DFT results

orthorhombic molybdenum mononitride (MoN) [Pnma], Cᵢ migration, in its stable configuration C displaces N and occupies its site, along [001], where diffusion is fastest, CH₄ and H₂ partial pressures of 1 bar each, dilute limit assumed, compound formation neglected | r2SCAN+rVV10 + harmonic transition-state theory on rescaled r2SCAN geometries and vibrations (remark: not checked against measurements; the defect's cell may have distorted, which slightly raises its energy; a lower path may have been missed; reaching this path from the most stable site may cost more) | base-10 logarithm of the permeability in atoms per meter per second at 100 °C -72.4 | base-10 logarithm of the permeability in atoms per meter per second at 400 °C -27.7 | base-10 logarithm of the permeability in atoms per meter per second at 800 °C -6.7
Ti2N [P42/mnm], Ar migration by the interstitial mechanism, in the fastest direction, along [001], under 1 bar of Ar, as if the solution stayed dilute and no compound formed | r2SCAN+rVV10 + harmonic transition-state theory on rescaled r2SCAN geometries and vibrations (remark: not checked against measurements; one saddle of the network is mostly a move of host atoms, with an assumed prefactor; in at least one functional the barrier is too small to resolve; rough, as the barrier is comparable to kT) | base-10 logarithm of the permeability in atoms per meter per second at 100 °C -92.2 | base-10 logarithm of the permeability in atoms per meter per second at 400 °C -44.5 | base-10 logarithm of the permeability in atoms per meter per second at 800 °C -22.4
Co [Fm-3m], Br migration by the interstitial mechanism, ferromagnetic, on the way Br takes a site of Co and pushes that atom out, under 1 bar of Br2, as if the solution stayed dilute and no compound formed | PBEsol + harmonic transition-state theory on rescaled RPBE geometries and vibrations (remark: not checked against measurements; the small cell strains the interstitial, raising its energy; the small cell strains the saddle, raising its energy; one saddle of the network is mostly a move of host atoms, with an assumed prefactor) | base-10 logarithm of the permeability in atoms per meter per second at 100 °C -70.7 | base-10 logarithm of the permeability in atoms per meter per second at 400 °C -30.8 | base-10 logarithm of the permeability in atoms per meter per second at 800 °C -12.3
cubic titanium carbide (TiC) [Fm-3m], Nᵢ migration, N replacing C at rest, the C atom kicked out, gas reference NH₃ and H₂ at 1 bar each, dilute, no compounds formed | PBEsol + harmonic transition-state theory on rescaled r2SCAN geometries and vibrations (remark: not checked against measurements; the lowest interstitial has a host atom off its site, which may take a high barrier to reach; in the undisturbed crystal it would dissolve less, bind to vacancies much more strongly and perhaps move faster) | base-10 logarithm of the permeability in atoms per meter per second at 100 °C -39.0 | base-10 logarithm of the permeability in atoms per meter per second at 400 °C -11.1 | base-10 logarithm of the permeability in atoms per meter per second at 800 °C 2.1